the trigonal HgAsP (112̄0) surface in P3m1 (film 5.2 angstroms in thickness) was studied in HISS, where its calculated smallest direct gap equals 1.390 eV.
monoclinic Zn₂Cd₃S₅ in C2 was studied in PBEsol, where its calculated bandgap equals 1.33 eV.
A Cl-on-Se substitution (next to 4 Ca and 2 Y) in tetragonal YCa₄Se₅ in I4/m (substituted fraction x = 1/15) was studied in HSE06, where its electronic DOS in a window of about ±0.4 eV centered on the Fermi energy equals 0.248 states/eV per atom.
Within BEEF-vdW, Bi substituting for Sb (site 3 of 5) in In2Ga4AsSb5 in P3m1 (1 in 15) is found to have a calculated HOMO-LUMO energy gap ΔE_HL of 0.000 eV.
Within BEEF-vdW, cubic PtCaSi in P2₁3 is found to have an electronic DOS in a window of about ±0.4 eV centered on the Fermi energy of 0.296 states/eV per atom.
An Ir-on-Rh substitution in cubic RhAgCaH₆ in F4̄3m (substituted fraction x = 1/4) was studied in r2SCAN, where its substitution energy equals -0.51 eV.
Within PBEsol, the (100) surface of SrPdNiSb2 in P4/nmm (9.0 Å film) is found to have a work function of 3.93 eV.
Within r2SCAN, trigonal Al₃FeTi₃Si₂ in P31m is found to have an electronic DOS in a window of about ±0.4 eV centered on the Fermi energy of 0.693 states/eV per atom.
Within r2SCAN, tetragonal AlLaCa₂N in P4/mmm is found to have an electronic DOS in a window of about ±0.4 eV centered on the Fermi energy of 0.739 states/eV per atom.
Within PBEsol, hexagonal Mn₅MgSe₆ in P6̄2m is found to have a magnetic moment per atom of 2.01 μ_B/atom.
A Cu-on-Ni substitution in rhombohedral SnNiO₃ in R3c (substituted fraction x = 1/8) was studied in HSE12s (remark: doubtful), where its calculated largest energy gap near the Fermi level equals 3.118 eV.
Within MACE-MPA-0 (machine-learned potential), TaNi in P4/nmm (remark: without LO-TO splitting) is found to have a top zone-centre optical mode of 152 cm^-1.
Within r2SCAN, tetragonal InRh₂Np₂ in P4/mbm is found to have an electronic DOS in a window of about ±0.2 eV centered on the Fermi energy of 1.316 states/eV per atom, a spin polarisation near the Fermi level of 60.00 % and a largest atomic spin magnetic moment of 3.521 μ_B.
Within HISS, the monoclinic RhIrW (010) surface in P2₁/m (film 6.5 angstroms in thickness) is found to have an electronic DOS in a window of about ±0.2 eV centered on the Fermi energy of 0.635 states/eV per atom.
A (112̄0) slab of Zn₂HgS₃ (approximately 8 Å thick, indexed in the unit cell of the ordered structure) was studied in TASK, where its ionization potential (IP) equals 6.18 eV.
CoNiCu2 in P3m1 was studied in PBEsol, where its longitudinal acoustic velocity (polycrystalline average) equals 5.636 km/s, its S-wave velocity of the polycrystalline material equals 2.874 km/s and its θ_D from elastic constants equals 433.1 K.